- GaCuBa (P63/mmc, no. 194): DFT-r2SCAN density 5.60 g/cc, formation energy with respect to competing phases 113 meV per atom, energy of cohesion 3.15 eV per atom, total density of states (TDOS) at E_F 0.79 per eV per atom